DFT results

## low-density amorphous structure of InGaZnO4 at 5.24 grams per cubic centimetre, O atom (bonded to 1 Ga and 3 Zn; 3.51 Å from the defect) at an O vacancy (charge 0; the missing O was bonded to 2 In and 2 Zn; nearest metals In at 1.5 Å, Zn at 2.3 Å, In at 2.3 Å, Zn at 3.3 Å and Ga at 3.4 Å)
HSE06 on r²SCAN geometries results
remark: such values missed their lab check; a learned potential made the glass
quadrupole coupling C_Q of ¹⁷O: -3.43 MHz